Q: What does r²SCAN+rVV10 give for a (100)-oriented surface of orthorhombic NbW2 (space group No. 65) (film thickness 6.4 Å)?
A: The density of electronic states g(E) within roughly 0.2 eV on either side of the Fermi level is 1.057 states/eV per atom.

Q: What does DFT (PBEsol) give for monoclinic Ba2AgIn2 (space group No. 12)?
A: The density of electronic states g(E) within roughly 0.2 eV on either side of the Fermi level is 0.618 states/eV per atom, the Voigt–Reuss–Hill shear modulus is 16.11 GPa, the VRH Young's modulus is 41.54 GPa, the Poisson's ratio (Hill) is 0.289, the longitudinal wave velocity of the polycrystalline aggregate is 2.881 km/s and the transverse acoustic velocity vT in polycrystalline form is 1.569 km/s.

Q: What does DFT (PBEsol) give for a (101)-oriented surface of tetragonal Au8Al (space group No. 139) (film thickness 14.4 Å)?
A: The density of electronic states g(E) within roughly 0.2 eV on either side of the Fermi level is 0.369 states/eV per atom.

Task: estimate the DFT (PBEsol) result for a (10-10)-oriented surface of rhombohedral SrNiSi2 (space group No. 166) (film thickness 5.6 Å) (remark: doubtful).
Answer: density of electronic states g(E) within roughly 0.2 eV on either side of the Fermi level 0.416 states/eV per atom

Q: What does HLE17 give for orthorhombic VPd2 (space group No. 71)?
A: The density of electronic states g(E) within roughly 0.2 eV on either side of the Fermi level is 0.904 states/eV per atom and the average Fermi velocity is 3.706 10⁵ m/s.

Task: estimate the DFT (PBEsol) result for a (110)-oriented surface of orthorhombic Ni3Sn2Sb (space group No. 63) (film thickness 11.8 Å).
Answer: density of electronic states g(E) within roughly 0.2 eV on either side of the Fermi level 0.579 states/eV per atom

Q: What does hybrid DFT (HSE06) give for a (110)-oriented surface of cubic TaCoNiAl (space group No. 216) (film thickness 4.2 Å)?
A: The density of electronic states g(E) within roughly 0.2 eV on either side of the Fermi level is 0.883 states/eV per atom.

Task: estimate the DFT (PBEsol) result for a (001)-oriented surface of monoclinic Ni2Cu (space group No. 15) (film thickness 8.1 Å).
Answer: density of electronic states g(E) within roughly 0.2 eV on either side of the Fermi level 1.649 states/eV per atom, spin polarization ratio near the Fermi energy -77.29 % and largest single-site spin moment (m_max) 0.548 μ_B

Task: estimate the hybrid DFT (HSE06) result for a thin film exposing the (100) face of Y8Ti (roughly 10 Å in thickness, a {110} face of the cubic parent, outermost yttrium substituted with scandium).
Answer: density of electronic states g(E) within roughly 0.2 eV on either side of the Fermi level 1.290 states/eV per atom

Task: estimate the BLYP result for a (110)-oriented surface of cubic TiTaNbIr (space group No. 216) (film thickness 6.7 Å).
Answer: density of electronic states g(E) within roughly 0.2 eV on either side of the Fermi level 1.182 states/eV per atom

Task: estimate the DFT (PBEsol) result for tetragonal Na2Fe2OSe2 (space group No. 139).
Answer: density of electronic states g(E) within roughly 0.2 eV on either side of the Fermi level 0.642 states/eV per atom, spin polarization ratio near the Fermi energy -39.48 %, Voigt–Reuss–Hill shear modulus 27.44 GPa, VRH Young's modulus 69.02 GPa, single-crystal elastic constant C11 99.69 GPa and single-crystal elastic constant C12 39.41 GPa

Q: What does hybrid DFT (HSE06) give for rhombohedral FeIr2Pd (space group No. 160)?
A: The density of electronic states g(E) within roughly 0.2 eV on either side of the Fermi level is 0.791 states/eV per atom, the spin polarization ratio near the Fermi energy is 0.69 % and the largest single-site spin moment (m_max) is 3.288 μ_B.

Q: What does DFT (PBEsol) give for a (10-10)-oriented surface of epsilon-Fe3Ge (film thickness 13.1 Å)?
A: The density of electronic states g(E) within roughly 0.2 eV on either side of the Fermi level is 0.789 states/eV per atom, the spin polarization ratio near the Fermi energy is -1.70 % and the largest single-site spin moment (m_max) is 2.385 μ_B.

Task: estimate the DFT (r2SCAN) result for the (110) surface of TiRuPtAl (space group P4mm) (8.9 Å film).
Answer: density of electronic states g(E) within roughly 0.2 eV on either side of the Fermi level 0.302 states/eV per atom

Task: estimate the hybrid DFT (HSE06) result for the (11-20) surface of WCo (space group R-3m) (8.0 Å film).
Answer: density of electronic states g(E) within roughly 0.2 eV on either side of the Fermi level 0.545 states/eV per atom, spin polarization ratio near the Fermi energy -2.98 % and largest single-site spin moment (m_max) 2.039 μ_B

Task: estimate the DFT (r2SCAN) result for the (100) surface of Ru2CuAl3 (space group P4/nmm) (4.2 Å film).
Answer: density of electronic states g(E) within roughly 0.2 eV on either side of the Fermi level 0.644 states/eV per atom